Relaxed structures from a DFT study of the reaction Cl* + H* → HCl(g) (recombinative desorption) at two bonded surface atoms (Ga-Cl and Sb-H) on otherwise clean GaSb(110)

They can include metastable forms and reference structures, such as a clean host or a free molecule. Learned potentials proposed many of the starting structures, and made any amorphous part.

A slab (ClGa30H13Sb30), relaxed in r2SCAN+rVV10 with the first 24 atoms held:
74
Lattice="12.9505 0 0 0 12.2098 0 0 0 25" pbc="T T F"
H 2.158 3.586 6
H 6.475 3.586 6
H 10.792 3.586 6
H 2.158 9.691 6
H 6.475 9.691 6
H 10.792 9.691 6
H 0 0.906 6.123
H 4.317 0.906 6.123
H 8.634 0.906 6.123
H 0 7.011 6.123
H 4.317 7.011 6.123
H 8.634 7.011 6.123
Ga 0 0 7.404
Ga 4.317 0 7.404
Ga 8.634 0 7.404
Sb 2.158 4.579 7.404
Sb 6.475 4.579 7.404
Sb 10.792 4.579 7.404
Ga 0 6.105 7.404
Ga 4.317 6.105 7.404
Ga 8.634 6.105 7.404
Sb 2.158 10.684 7.404
Sb 6.475 10.684 7.404
Sb 10.792 10.684 7.404
Ga 2.161 2.96 9.498
Ga 6.472 2.974 9.518
Ga 10.795 2.967 9.514
Ga 2.167 9.08 9.522
Ga 6.473 9.077 9.518
Ga 10.788 9.075 9.515
Sb 0.002 1.439 9.58
Sb 4.319 1.439 9.581
Sb 8.631 1.454 9.566
Sb 4.319 7.548 9.579
Sb 0.003 7.56 9.569
Sb 8.631 7.551 9.576
Sb 2.167 4.488 11.663
Sb 6.474 4.476 11.708
Sb 10.789 4.482 11.701
Ga 4.33 6.019 11.715
Ga 8.629 6.011 11.709
Ga 12.947 6.006 11.687
Sb 2.163 10.567 11.729
Sb 6.487 10.582 11.708
Sb 10.78 10.588 11.699
Ga 0.001 12.1 11.709
Ga 4.322 12.104 11.713
Ga 8.633 12.133 11.697
Sb 8.626 1.479 13.842
Ga 2.174 2.929 13.805
Sb 12.937 7.6 13.81
Sb 4.353 1.445 13.864
Sb 12.94 1.455 13.851
Ga 10.789 3.006 13.921
Sb 4.337 7.525 13.866
Sb 8.618 7.554 13.866
Ga 6.457 9.108 13.936
Ga 10.762 9.117 13.924
Ga 6.481 3.046 13.959
Ga 2.201 9.088 13.964
Ga 12.763 5.656 15.52
Ga 4.327 11.643 15.548
Ga 0.019 11.657 15.524
Ga 8.625 11.679 15.51
Ga 8.6 5.563 15.57
Sb 2.206 4.606 15.866
Ga 4.558 5.99 16.002
Sb 6.486 4.234 16.328
Sb 10.749 4.243 16.31
Sb 2.16 10.362 16.309
Sb 6.494 10.362 16.296
Sb 10.79 10.395 16.266
H 2.01 3.521 17.166
Cl 4.348 7.277 17.775
